First-principles data

| Compound | Space group | Method | Real dielectric function ε$_1$(633 nm) | Imaginary part of the dielectric constant at a wavelength of 633 nm |
|---|---|---|---|---|
| Cu$_8$NiCa$_3$ | #166 | r²SCAN | -8.7 | 11 |
| IrSr$_2$O$_4$ | #139 | r²SCAN | 3.6 | 0.25 |
| InPd$_4$MgSc$_2$ | #123 | r²SCAN | -1.9 | 6.7 |
| Sn$_4$In$_{15}$Mg | #123 | r²SCAN | -41 | 19 |